ClLi3NNi (Pmm2, orthorhombic) by phonons alone in PBEsol, at 300 K => electron MFP at room temperature 35.3 nm
Pt2Zn (I4/mmm, tetragonal) by phonons alone in PBEsol, at 300 K => electron MFP at room temperature 19.6 nm
Sc2Os (I4/mmm) by phonons alone in r²SCAN, at 300 K => electron MFP at room temperature 17.4 nm
beta-thorium disilicide by phonons alone in PBEsol, at 300 K => electron MFP at room temperature 10.1 nm
PaO2 (Fm-3m) by phonons alone in PBEsol, at 300 K => electron MFP at room temperature 3.7 nm
Th4PdZn (I422) by phonons alone in PBEsol, at 300 K => electron MFP at room temperature 2.3 nm
GePoTi (P4/nmm, tetragonal) by phonons alone in PBEsol, at 300 K => electron MFP at room temperature 12.7 nm
HfMo4Nb (P4/mmm, tetragonal) by phonons alone in PBEsol, at 300 K => electron MFP at room temperature 16.1 nm
rock salt scandium monophosphide by phonons alone in PBEsol, at 300 K => electron MFP at room temperature 30.3 nm
Ge2Ru2Th (I4/mmm, tetragonal) by phonons alone in PBEsol, at 300 K => electron MFP at room temperature 6.9 nm
SrCaPt (F-43m) by phonons alone in PBEsol, at 300 K => electron MFP at room temperature 40.1 nm
TiNbGaC (P63mc) by phonons alone in PBEsol, at 300 K => electron MFP at room temperature 11.1 nm
Li2BeSi (P63/mmc) by phonons alone in PBEsol, at 300 K => electron MFP at room temperature 23.0 nm
HfZr (P-6m2, hexagonal) by phonons alone in PBEsol, at 300 K => electron MFP at room temperature 4.0 nm
GeSeTh (I4/mmm, tetragonal) by phonons alone in PBEsol, at 300 K => electron MFP at room temperature 15.3 nm
Cu2RbS2 (I4/mmm, tetragonal) by phonons alone in PBEsol, at 300 K => electron MFP at room temperature 5.6 nm
Al2LuSi2 (P-3m1, trigonal) by phonons alone in PBEsol, at 300 K => electron MFP at room temperature 14.4 nm
Ag3Li (I4/mmm, tetragonal) by phonons alone in PBEsol, at 300 K => electron MFP at room temperature 30.1 nm
AlGaSr (P-6m2, hexagonal) by phonons alone in PBEsol, at 300 K => electron MFP at room temperature 6.6 nm
AlBeSi2Th2 (Imm2, orthorhombic) by phonons alone in PBEsol, at 300 K => electron MFP at room temperature 9.5 nm
As2BaCoRu (I-4m2, tetragonal) by phonons alone in PBEsol, at 300 K => electron MFP at room temperature 5.4 nm
CaRuGe (P4/nmm) by phonons alone in PBEsol, at 300 K => electron MFP at room temperature 6.9 nm
CaMg2Pt2 (P4/mmm) by phonons alone in PBEsol, at 300 K => electron MFP at room temperature 22.1 nm
ScTiN2 (R-3m) by phonons alone in PBEsol, at 300 K => electron MFP at room temperature 7.7 nm
BMoRe (Fmmm, orthorhombic) by phonons alone in PBEsol, at 300 K => electron MFP at room temperature 4.1 nm
CaF (calcium monofluoride) (P4/nmm, tetragonal) by phonons alone in PBEsol, at 300 K => electron MFP at room temperature 33.1 nm
Mo2N (P63/mmc) by phonons alone in PBEsol, at 300 K => electron MFP at room temperature 2.9 nm
half-Heusler BiMgNi by phonons alone in PBEsol, at 300 K => electron MFP at room temperature 11.8 nm
H4Li2Ni (I4/mmm, tetragonal) by phonons alone in PBEsol, at 300 K => electron MFP at room temperature 23.3 nm
C2ScV (P-6m2, hexagonal) by phonons alone in PBEsol, at 300 K => electron MFP at room temperature 9.5 nm
MoNNb (P4/nmm, tetragonal) by phonons alone in r²SCAN, at 300 K => electron MFP at room temperature 12.5 nm
YTcSi (P4/nmm) by phonons alone in PBEsol, at 300 K => electron MFP at room temperature 3.8 nm